DFT results

CoPt (P4/nmm, #129) by MEAM (force field) → elastic modulus C44 92.25 GPa, νH 0.350, longitudinal acoustic velocity (polycrystalline average) 4.597 km s⁻¹, S-wave velocity of the polycrystalline material 2.207 km s⁻¹, Debye temperature from elastic constants 311.6 K
MgZn2S3 (P31m, #157), P_S (next to 4 Zn), substitution level 1/18 by DSH → net μ_spin per cell 1 μB, maximum atom-resolved spin moment 0.267 μB
ordered PbS0.4Se0.2Te0.4 (Imm2, #44) by SevenNet-0 (machine-learned potential) → average volume per atom 31 Å³/atom
ordered Cd0.25Hg0.5Zn0.25S (C2, #5) by GGA-PBEsol → electron effective mass m* 0.05 m0